Computed values

We ran HSE06 on PbTiO3 (P4mm) (+3.6% biaxial strain in the (100) plane) and found that its calculated E_g (direct) is 3.484 eV. When corundum-type In2O3 (R-3c) is calculated with PBE+D2, the calculated E_g (direct) is 1.040 eV. In the lab, In2O3 (cubic, Ia-3) shows a band gap of 2.8 eV (direct). When Ga2S2Te (I41md) is calculated with HSE06@PBE, the calculated E_g (direct) is 3.027 eV. We ran PBE+D3(BJ) on In2Sb2Se3Te3 (Cm) (on the lattice of Bi2Sb2Se3Te3) and found that its calculated E_g (direct) is 0.463 eV. We ran B3PW91 on Al4P2AsSb (P-42m) (-1.2% uniaxial strain along [110]) and found that its calculated E_g (direct) is 1.600 eV. When CsLiCrO4 (F-43m) (+3% biaxial strain in the (111) plane) is calculated with r²SCAN+rVV10, the calculated E_g (direct) is 3.248 eV. When Pb2TiZrO6 (P4mm) is calculated with PBE, the calculated E_g (direct) is 2.064 eV. We ran HSE06 on W2MoSi6 (C222) (+4.5% uniaxial strain along [100]) and found that its calculated E_g (direct) is 0.930 eV. We ran B3LYP on GeSi3O8 (C2) (-2% uniaxial strain along [001]) and found that its calculated E_g (direct) is 6.944 eV. We ran HSE06@PBE on perovskite KZnF3 (Pm-3m) and found that its calculated E_g (direct) is 7.906 eV. We ran PBE+D3 on AlB3N4 (Imm2) and found that its calculated E_g (direct) is 2.947 eV. We ran LDA on Rb2SrPbBr6 (P21/c) (-3.6% uniaxial strain along [100]) and found that its calculated E_g (direct) is 2.426 eV.